Simulation summary

indium monophosphide, antisite In on the P sublattice, charge state -1, total spin 1/2, point group approx. Cs / r2SCAN on HSE06 geometries / total spin population on the In atoms: 0.62 electrons / total spin population on the P atoms: 0.38 electrons